Compound	Space group	Case	Functional	Density of states within about 0.4 eV of the Fermi energy [states/eV per atom]
tetragonal intermetallic Zr₂NiAl₈	P4/mmm	neutral Zr antisite on the Al site (ZrAl) (site 2 of 3), 44-atom host supercell	optB88-vdW	0.382